Calculated properties

At the r²SCAN+rVV10 level, Ca4Au3Sb (Im-3m) shows a bulk modulus of 56 GPa.

At the r²SCAN+U level, FeSbO4 (Cmmm) shows a density of 6.01 g/cm³ and an energy above competing phases of -75 meV/atom. In experiments on FeSbO4 (rutile, P42/mnm), the density is 6 g/cm³ (powder).

According to HSE06 hybrid DFT, InNbO3 (R-3) has a volume of 19.0 Å³/atom.

According to derived from AMSET without the carriers' screening of phonons (r²SCAN's bands fitted to HSE06's, with spin-orbit coupling), and from the phonons' Boltzmann equation (r²SCAN+rVV10), MgBi2Te4 (R-3m) has a peak figure of merit with electrons at 900 K for the lattice scaled from 300 K of 0.58.

At the r2SCAN meta-GGA level, LiSiBO4 (I-4) shows a lattice thermal conductivity along a at 300 K by the Boltzmann equation in r2SCAN of 28.43 W/(m K), a lattice thermal conductivity along b at 300 K by the Boltzmann equation in r2SCAN of 28.43 W/(m K), a lattice thermal conductivity along c at 300 K by the Boltzmann equation in r2SCAN of 27.01 W/(m K), a free path beyond which half of the heat is carried at 300 K by the Boltzmann equation in r2SCAN of 43.4 nm, a mean lattice thermal conductivity with one isotope of each element at 300 K by the Boltzmann equation in r2SCAN of 28.57 W/(m K) and a share of the heat-carrying phonons' scattering that is by four-phonon collisions at 300 K by the Boltzmann equation in r2SCAN of 5.8 %.

At the r2SCAN meta-GGA level, Ga2ZnS4 (P-42m) shows a theoretical band gap of 2.54 eV.

At the HSE06 hybrid DFT level, BeCu2GeTe4 (I-4) shows a theoretical least direct gap of 0.99 eV and a theoretical band gap with spin-orbit coupling of 0.45 eV.

According to r2SCAN meta-GGA, InBa2Li2 (C2/c) has a density of 3.79 g/cm³, an energy above competing phases of 10 meV/atom, a cohesive energy of 2.19 eV/atom and a states at Fermi level of 0.33 per eV per atom.